Compound  Symmetry  Method  Result  expt.
C19H14Cl2O3  P21  r2SCAN+rVV10 shifted to the HSE06 gap  long-wavelength refractive index 1.76; electronic part of the relative permittivity (εel) 3.10; optical constant n at 589 nm 1.81; zero-frequency electronic birefringence Δn(0) 0.238; refractive-index anisotropy at 589 nm 0.270; V-number 24  -
monoclinic Sc(OH)2Cl  P21/m  r2SCAN+rVV10 shifted to the HSE06 gap  long-wavelength refractive index 1.89; electronic part of the relative permittivity (εel) 3.57; optical constant n at 589 nm 1.92; zero-frequency electronic birefringence Δn(0) 0.113; refractive-index anisotropy at 589 nm 0.122; V-number 41  -
hexagonal Ga2S3  -  r2SCAN shifted to the HSE06 gap  long-wavelength refractive index 2.34; electronic part of the relative permittivity (εel) 5.48; optical constant n at 589 nm 2.45; zero-frequency electronic birefringence Δn(0) 0.010; refractive-index anisotropy at 589 nm 0.014; V-number 16  Ga2S3 (β, monoclinic, Cc): size of the birefringence = 0.0239 (single crystal); Ga2S3 (γ, F-43m): electronic permittivity = 5.8 (298 K, infrared reflectivity)
InZr3F15  R-3c  r2SCAN shifted to the HSE06 gap  long-wavelength refractive index 1.57; electronic part of the relative permittivity (εel) 2.48; optical constant n at 589 nm 1.58; zero-frequency electronic birefringence Δn(0) 0.002; refractive-index anisotropy at 589 nm 0.002; V-number 76  -
orthorhombic La3CmO4Cl4  Pmm2  r2SCAN shifted to the HSE06 gap  long-wavelength refractive index 1.97; electronic part of the relative permittivity (εel) 3.87; optical constant n at 589 nm 2.00; zero-frequency electronic birefringence Δn(0) 0.031; refractive-index anisotropy at 589 nm 0.032; V-number 46  -
half-Heusler ScRhTe  -  r2SCAN shifted to the HSE06 gap  long-wavelength refractive index 3.83; electronic part of the relative permittivity (εel) 14.7; optical constant n at 589 nm 4.16; direct absorption onset at α = 1 μm⁻¹ 1.01 eV; calculated absorption threshold measured from the band-gap energy 0.02 eV; direct absorption onset at α = 10 μm⁻¹ 1.55 eV  -
orthorhombic Zn2NBr  Pnma  r2SCAN shifted to the HSE06 gap  long-wavelength refractive index 2.13; electronic part of the relative permittivity (εel) 4.53; optical constant n at 589 nm 2.20; zero-frequency electronic birefringence Δn(0) 0.048; refractive-index anisotropy at 589 nm 0.048; V-number 22  -
trigonal rubidium potassium cerium fluoride (RbKCeF6)  P-31c  r2SCAN shifted to the HSE06 gap  long-wavelength refractive index 1.42; electronic part of the relative permittivity (εel) 2.03; optical constant n at 589 nm 1.44; zero-frequency electronic birefringence Δn(0) 0.030; refractive-index anisotropy at 589 nm 0.032; V-number 50  -
hexagonal rubidium chromium sulfide (RbCr3S3)  P63/m  r2SCAN shifted to the HSE06 gap  long-wavelength refractive index 2.60; electronic part of the relative permittivity (εel) 6.75; optical constant n at 589 nm 3.32; zero-frequency electronic birefringence Δn(0) 0.427; refractive-index anisotropy at 589 nm 1.897; direct absorption onset at α = 1 μm⁻¹ 1.88 eV  -
triclinic C44H30N4  P-1  r2SCAN+rVV10 shifted to the HSE06 gap  long-wavelength refractive index 2.21; electronic part of the relative permittivity (εel) 4.88; optical constant n at 589 nm 3.98; zero-frequency electronic birefringence Δn(0) 0.758; refractive-index anisotropy at 589 nm 4.152; direct absorption onset at α = 1 μm⁻¹ 1.99 eV  -
monoclinic potassium barium protactinium telluride (K2BaPaTe4)  P2/m  r2SCAN+rVV10 shifted to the HSE06 gap  long-wavelength refractive index 2.26; electronic part of the relative permittivity (εel) 5.12; optical constant n at 589 nm 2.42; zero-frequency electronic birefringence Δn(0) 0.143; refractive-index anisotropy at 589 nm 0.191; direct absorption onset at α = 1 μm⁻¹ 3.08 eV  -
BiIn2Se4  P4/nnc  r2SCAN shifted to the HSE06 gap with spin–orbit coupling  long-wavelength refractive index 2.91; electronic part of the relative permittivity (εel) 8.48; optical constant n at 589 nm 3.84; zero-frequency electronic birefringence Δn(0) 0.106; refractive-index anisotropy at 589 nm 0.212; direct absorption onset at α = 1 μm⁻¹ 2.08 eV  -
tetragonal thulium sulfide (Tm10S19)  P42/n  r2SCAN shifted to the HSE06 gap  long-wavelength refractive index 2.89; electronic part of the relative permittivity (εel) 8.35; optical constant n at 589 nm 3.28; zero-frequency electronic birefringence Δn(0) 0.357; refractive-index anisotropy at 589 nm 0.659; direct absorption onset at α = 1 μm⁻¹ 2.33 eV  -
cubic Fr2RbAsCl6  Fm-3m  r2SCAN+rVV10 shifted to the HSE06 gap  long-wavelength refractive index 1.83; electronic part of the relative permittivity (εel) 3.36; optical constant n at 589 nm 1.89; V-number 21; direct absorption onset at α = 1 μm⁻¹ 4.29 eV; calculated absorption threshold measured from the band-gap energy 0.00 eV  -
monoclinic sodium titanium chloride (Na2Ti3Cl8)  C2/m  r2SCAN+U shifted to the HSE06 gap  long-wavelength refractive index 1.74; electronic part of the relative permittivity (εel) 3.02; optical constant n at 589 nm 1.78; zero-frequency electronic birefringence Δn(0) 0.055; refractive-index anisotropy at 589 nm 0.084; V-number 19  -
orthorhombic thallium lead gallium sulfide (TlPbGaS3)  Cmcm  r2SCAN shifted to the HSE06 gap with spin–orbit coupling  long-wavelength refractive index 2.89; electronic part of the relative permittivity (εel) 8.37; optical constant n at 589 nm 3.40; zero-frequency electronic birefringence Δn(0) 0.149; refractive-index anisotropy at 589 nm 0.148; direct absorption onset at α = 1 μm⁻¹ 1.66 eV  -
monoclinic Cs3Bi2P3S12  P21/c  r2SCAN+rVV10 shifted to the HSE06 gap  long-wavelength refractive index 2.31; electronic part of the relative permittivity (εel) 5.32; optical constant n at 589 nm 2.45; zero-frequency electronic birefringence Δn(0) 0.084; refractive-index anisotropy at 589 nm 0.117; V-number 12  -
rhombohedral gallium vanadium oxide (Ga3VO7)  R3m  r2SCAN shifted to the HSE06 gap  long-wavelength refractive index 1.94; electronic part of the relative permittivity (εel) 3.77; optical constant n at 589 nm 1.98; zero-frequency electronic birefringence Δn(0) 0.061; refractive-index anisotropy at 589 nm 0.067; V-number 30  -
Y2MgZrO6  P21/c  r2SCAN shifted to the HSE06 gap  long-wavelength refractive index 1.96; electronic part of the relative permittivity (εel) 3.86; optical constant n at 589 nm 2.00; zero-frequency electronic birefringence Δn(0) 0.049; refractive-index anisotropy at 589 nm 0.052; V-number 46  -
monoclinic Cs3KCd2Pb2 intermetallic  Pm  r2SCAN shifted to the HSE06 gap with spin–orbit coupling  long-wavelength refractive index 3.45; electronic part of the relative permittivity (εel) 11.9; optical constant n at 589 nm 3.03; zero-frequency electronic birefringence Δn(0) 0.774; refractive-index anisotropy at 589 nm 0.959; direct absorption onset at α = 1 μm⁻¹ 0.73 eV  -
rhombohedral CsK2Ag3Bi2 intermetallic  R-3m  r2SCAN shifted to the HSE06 gap with spin–orbit coupling  long-wavelength refractive index 3.09; electronic part of the relative permittivity (εel) 9.55; optical constant n at 589 nm 4.24; zero-frequency electronic birefringence Δn(0) 0.142; refractive-index anisotropy at 589 nm 0.345; direct absorption onset at α = 1 μm⁻¹ 1.23 eV  -
orthorhombic barium lanthanum nickel selenide (BaLaNiSe3)  Cmcm  r2SCAN+rVV10 shifted to the HSE06 gap  long-wavelength refractive index 2.61; electronic part of the relative permittivity (εel) 6.79; optical constant n at 589 nm 2.38; zero-frequency electronic birefringence Δn(0) 0.160; refractive-index anisotropy at 589 nm 0.618; direct absorption onset at α = 1 μm⁻¹ 1.71 eV  -
trigonal cesium manganese iron chloride (CsMnFeCl6)  P312  r2SCAN+U+rVV10 shifted to the HSE06 gap  long-wavelength refractive index 1.77; electronic part of the relative permittivity (εel) 3.13; optical constant n at 589 nm 1.89; zero-frequency electronic birefringence Δn(0) 0.037; refractive-index anisotropy at 589 nm 0.110; direct absorption onset at α = 1 μm⁻¹ 2.35 eV  -
CsRbTl2Cl4  P2/m  r2SCAN+rVV10 shifted to the HSE06 gap  long-wavelength refractive index 1.79; electronic part of the relative permittivity (εel) 3.21; optical constant n at 589 nm 1.83; zero-frequency electronic birefringence Δn(0) 0.010; refractive-index anisotropy at 589 nm 0.011; V-number 27  -